Computed values

[r²SCAN] HfC in Fm-3m, vacancy-assisted Pt migration, substituting for C, as a complex with a vacant C site: magnetic moment of Pt in the lowest-energy state = 0 Bohr magnetons, ΔV_rel (ground state) = 17.4 Å^3, shortest Pt-Hf distance in the lowest-energy state = 2.49 Å, shortest Pt-C distance in the lowest-energy state = 3.23 Å